Simulation summary

Task: estimate the PBEsol on HSE06 geometries result for a Zr-on-La substitution next to a N-on-O substitution in hexagonal lanthanum oxide (q = +3, S = 1/2, 4-fold coordinated O site with a mean La–O distance of 2.39 Å, approximate C1 symmetry).
Answer: net spin on all the La atoms 0.04 electrons, net spin on all the N atoms 0.60 electrons, net spin on all the O atoms 0.35 electrons and net spin on all the Zr atoms 0.00 electrons